Formula  Symmetry  Case  Functional  Remark  Result
tetragonal Zr4NiCu  I422, No. 97  (100) surface, 13.1 Å slab  HISS  doubtful: it includes the strain energy of another functional's geometry  surface formation energy 1.89 J m⁻²
trigonal W5MoN6  P3m1, No. 156  niobium-on-tungsten substitution (site 5 of 5), 1 of 20 replaced  DFT (PBEsol)  -  substitution energy -0.96 eV
rhombohedral ordered AlP0.5Sb0.5  R3m, No. 160  neutral aluminum-on-antimony antisite (site 1 of 2), 72 atoms per supercell  DFT (r2SCAN)  doubtful  total magnetic moment per cell 0.500 μB; highest spin magnetic moment among all atomic sites 0.078 μB
tetragonal YbBi2O4Br  P4/mmm, No. 123  -  mTASK  -  electronic density of states near the Fermi level (within about 0.4 eV) 0.349 states/eV per atom
tetragonal Y3Ag2Al  P4/mmm, No. 123  lead-on-silver substitution, 1 of 8 replaced  r2SCAN-L  -  electronic density of states near the Fermi level (within about 0.4 eV) 0.729 states/eV per atom
tetragonal AuSn5Sb4  I4/mmm, No. 139  (100) surface, 6.4 Å slab  HISS  doubtful: it includes the strain energy of another functional's geometry  surface formation energy 0.50 J m⁻²
L21 ScPd2Ga  -  (110) surface, 11.1 Å slab  hybrid DFT (HSE06)  doubtful: it includes the strain energy of another functional's geometry  surface formation energy 1.26 J m⁻²
Cu2ZnSnS4  I-4  Ag substituting for Sn, 1 in 4  DFT (r2SCAN)  -  calculated max. energy gap near EF 0.373 eV; calculated highest occupied to lowest unoccupied eigenvalue gap 0.000 eV
NbWMo2C2  P21  (001) surface, 18.2 Å film  DFT (PBEsol)  -  electronic density of states near the Fermi level (within about 0.2 eV) 0.616 states/eV per atom
tetragonal Mg4Au3Ga  P4/mmm, No. 123  -  hybrid DFT (HSE06)  -  calculated VBM–CBM gap 0.00 eV
hexagonal Ti4SbN2S  P-6m2, No. 187  (11-20) surface, 7.9 Å slab  HSEsol  -  work function 3.88 eV
trigonal Pt2Si  P31m, No. 157  zinc-on-platinum substitution (11-fold site), 1 of 18 replaced  rev-vdW-DF2  -  electronic density of states near the Fermi level (within about 0.4 eV) 0.145 states/eV per atom
orthorhombic SrMg2Ag  Cmcm, No. 63  (001) surface, 12.6 Å slab  mTASK  -  work function 2.94 eV
SrNi4P2  P42/mnm  -  DFT (PBEsol)  -  V/N 13.2 A^3/atom
HfSnS2  R-3m  (10-10) surface, 10.0 Å film  DFT (PBEsol)  doubtful  electronic density of states near the Fermi level (within about 0.2 eV) 0.373 states/eV per atom
hexagonal Ba3ZrRu2O9  P6_3/mmc, No. 194  chromium-on-ruthenium substitution, 1 of 4 replaced  DFT (PBEsol)  -  electronic density of states near the Fermi level (within about 0.4 eV) 0.340 states/eV per atom; spin polarization P close to the Fermi level -30.49 %; total magnetic moment per cell 0.139 μB; highest spin magnetic moment among all atomic sites 1.697 μB
monoclinic CaCu3AuAl8  C2/m, No. 12  -  MACE-MPA-0 (machine-learned potential)  -  Voigt–Reuss–Hill shear modulus 48.85 GPa; Young's modulus (Voigt–Reuss–Hill average) 126.2 GPa; frequency of the highest optical mode at Γ in the computed cell 351.0 cm⁻¹; ν_VRH 0.292; polycrystalline longitudinal sound velocity 5.708 km s⁻¹; vt (polycrystal) 3.093 km s⁻¹
tetragonal LaHf2Ir2  I4/mmm, No. 139  -  DFT (r2SCAN)  -  a 4.507 Å; c lattice constant 11.04 Å; density 13.04 g cm⁻³; nearest-neighbor distance averaged over all atoms 2.816 Å; closest atom–atom distance 2.641 Å
trigonal Nb3S4  P-3m1, No. 164  antimony-on-niobium substitution (site 1 of 2), 1 of 12 replaced  optB88-vdW  doubtful: it includes the strain energy of another functional's geometry  substitution energy 4.62 eV
monoclinic CaYO4  Cm, No. 8  (010) surface, 5.6 Å slab  DFT (LDA)  -  electronic density of states near the Fermi level (within about 0.2 eV) 0.867 states/eV per atom
Cu3Au-type Pd3Sn  -  manganese-on-tin substitution, 1 of 8 replaced  DFT (PBEsol)  doubtful: the moment doesn't fit the electron count, so bands are partly filled on this k-mesh  total magnetic moment per cell 5.127 μB; highest spin magnetic moment among all atomic sites 4.078 μB
tetragonal SrPt2CuGa  I-4m2, No. 119  (100) surface, 4.2 Å slab  HISS  -  calculated VBM–CBM gap 0.00 eV
1T-TaS2  -  vanadium-on-tantalum substitution, 1 of 9 replaced  HSE06+D3(BJ)  -  electronic density of states near the Fermi level (within about 0.4 eV) 0.297 states/eV per atom; spin polarization P close to the Fermi level -2.94 %; total magnetic moment per cell 1.765 μB; highest spin magnetic moment among all atomic sites 2.040 μB
BaMgAg2In2  C2/m  Sr substituting for Ba, 1 in 4  DFT (PBEsol)  -  electronic density of states near the Fermi level (within about 0.4 eV) 0.493 states/eV per atom